Calculated properties

formula & space group & case & functional & remark & solution energy E_sol (elemental solute reference) [eV] \\
\hline
orthorhombic YbPdIn2 & Cmcm, #63 & dilute Si impurity & DFT (r2SCAN) & it replaces In; with a chemical potential of -0.42 eV for the replaced atom & 0.04 \\